Calculated properties

* single Co adatom on the Ru(0001) surface alloy with 25 at.% Sb in the outermost layer: DFT (PBEsol) (remark: the added element's arrangement is assumed) closest Ru separation at the diffusion saddle point (lowest-barrier hop) 2.19 Å, vertical distance above the clean surface's outermost atom at the saddle of the minimum-barrier hop 1.43 Å, net atomic charge from Bader analysis at the saddle of the easiest hop 0.07 e, adatom local spin magnetic moment, magnitude, by Hirshfeld analysis at the saddle of the minimum-barrier hop 1.54 μB